First-principles data

| formula | space group | case | theory | remark | result |
|---|---|---|---|---|---|
| Ru(CH2C(CH)CH2) adsorbed on Ru(0001) precovered with 11.8 O per nm² | - | surface cell area 1.02 nm² | r2SCAN+rVV10//rev-vdW-DF2 | the same calculation in rev-vdW-DF2 missed its lab check on clean surfaces | formation energy (against Ru(s), CH4(g) and H2(g)) 6.47 eV |
| single F-for-O substitution in an amorphous InGaZnO4 model obtained by cooling at 270 K ps⁻¹ | - | substituting for O that had bonds to Ga (1.88 Å), In (2.08 and 2.36 Å) and Zn (2.28 Å), n-type limit (EF at CBM), ½F2 and ½O2 reservoirs | r²SCAN | a learned potential made the glass; not checked against measurements; one site in one model; in a larger cell the conduction band may take its electrons; includes a lasting rearrangement of the glass | formation energy (charge -1) 0.23 eV |
| CH2CHCH2 adsorbed on Mo(110) precovered with 10.7 O per nm² | - | 1.12 nm² cell | optB88-vdW//rev-vdW-DF2 | the same calculation in rev-vdW-DF2 missed its lab check on clean surfaces; the layer rearranges into a higher form than its reference, and a lower one may exist; the layer has a lower arrangement that the search missed | formation energy (against CH4(g) and H2(g)) 1.90 eV; change in adsorption energy from the clean surface (positive if weaker) 0.66 eV |
| SiHOC(CF3)(CHC(CF3)(O)) adsorbate on Ir(211) | - | - | rev-vdW-DF2 | this method missed its lab check | formation energy (against H2O(g), CH4(g), SiH4(g), HF(g) and H2(g)) 5.33 eV |
| EtCp adsorbed on Si-terminated CoSi2(111) | - | - | r2SCAN+rVV10//rev-vdW-DF2 | the same calculation in rev-vdW-DF2 missed its lab check | formation energy (against CH4(g) and H2(g)) 6.95 eV |
| TiN | Fm-3m, No. 225 | point defect V_{Ti}^{0}, rich limits from the elemental reference phases or the onset of spontaneous vacancy formation, neglecting secondary compound phases | PBEsol on r2SCAN geometries | not checked against measurements | formation energy (Ti-rich) 2.54 eV; formation energy (N-rich) 0.00 eV |
| CH2C(O)CHC(CH2)O on N/Rh(111) at an N precoverage of 4.0 atoms/nm² | - | surface cell area 1.01 nm² | r2SCAN+rVV10//rev-vdW-DF2 | the same calculation in rev-vdW-DF2 missed its lab check on clean surfaces; the slab's lower magnetic state isn't used | formation energy (against CH4(g), H2O(g) and H2(g)) 5.07 eV; change in adsorption energy from the clean surface (positive if weaker) 0.31 eV |
| interstitial H2 in amorphous InGaZnO_x (In:Ga:Zn = 1:3:2) | - | average over void-adjacent sites, EF = EC, referenced to gas-phase H2 | HISS | a learned potential made the glass; not checked against measurements | formation energy (charge 0, where H2 stays whole) 0.18 eV |
| PF2 adsorbed on Ni/Si-terminated NiSi(010) (axes b < a < c) | - | - | rev-vdW-DF2 | this method missed its lab check | formation energy (against HF(g), PH3(g) and H2(g)) -1.94 eV |